Compound	Symmetry	Case	Functional	Ionization potential [eV]
hexagonal V2Ba3O3S4 (11-20)	No. 173	top layer Ba, then S, from the bulk band edges	DFT (r2SCAN)	2.74
rhombohedral trimagnesium dinitride (10-11)	No. 167	top layer Mg, then N, Mg and N, from the bulk band edges	hybrid DFT (HSE06)	4.34
Sr2YTaO6	P21/c	(001) surface, ending in 2 O over YTa, from the bulk band edges	DFT (r2SCAN)	5.92
orthorhombic Sr4Ba3O7 (011)	No. 71	top layer half a plane of O, then Sr, O, Sr, O and Ba, from the bulk band edges	hybrid DFT (HSE06)	4.25